First-principles data

rutile GeO2, nitrogen substituting for oxygen, -1 charge state, C_2v configuration by HSE06 at r2SCAN's lattice -> mean distance from N to 3 Ge neighbours (for the defect's N) 1.815 Å
diamond-cubic Ge (Fd-3m), Ga on Ge's site next to N on Ge's site, at the measured lattice, charge 0, C3v symmetry by r2SCAN -> mean distance from N to 3 Ge neighbours (for the defect's N, 64-site cell, one k-point) 2.098 Å, net spin moment 0 μB